diamond cubic silicon, interstitial titanium atom, charge 0, spin 1, about C3v symmetry, nucleus: Si with 4 Si at 2.36 Å, 5.96 Å from the atom with the most spin, mean of 3 alike by PBEsol on HSE06 geometries (remark: the ground state is unsure; the isotropic part lacks core polarization) => A_iso(²⁹Si) 2.11 MHz, anisotropic ²⁹Si hyperfine constant b (A∥ = a + 2b) -0.14 MHz
gaseous Ru(O2CH)3, name: tris(formato)ruthenium by binary-encounter-Bethe (BEB) theory on G0W0 levels//ωB97X-D3(BJ) (remark: not checked against measurements) => 10 eV total electron ionisation (EI) cross-section 0.0340 Å², 12 eV total electron ionisation (EI) cross-section 0.460 Å², 15 eV total electron ionisation (EI) cross-section 2.22 Å², 20 eV total electron ionisation (EI) cross-section 5.96 Å², 30 eV total electron ionisation (EI) cross-section 12.2 Å², 50 eV total electron ionisation (EI) cross-section 18.3 Å²